[PBE0@PBE] ordered W0.5Mo0.5O3 [Pm, monoclinic], -2% biaxial strain in the (001) plane: calculated smallest valence-to-conduction band gap at the same k-point = 4.173 eV
[HSE06@PBE] ordered Na0.75Li0.25S [P-3m1, trigonal], +2.4% biaxial strain in the (0001) plane, other dimensions held: calculated smallest valence-to-conduction band gap at the same k-point = 2.506 eV